crystal; space group; system; functional; bulk modulus [GPa]
ZrTiPd2Si2; P-4m2; -; HSE06; 157
VIrCoNi; Pmmm; -; PBEsol; 281
Cs2TaBr6; Fm-3m; -; WC; 13
Sr2SiO4; I4/mmm; -; MACE-MPA-0 (machine-learned potential); 129
Co2Pd3Ni3; Pmmm; -; SevenNet-l3i5 (machine-learned potential); 186
Ti2Fe2Co2AlGa; P-4m2; on the lattice of Ti2Fe2Ir2AlGa; MACE-MPA-0 (machine-learned potential); 102
Nb11W; Cmmm; -; r2SCAN; 184
RuCo5; Cmmm; -; r2SCAN; 215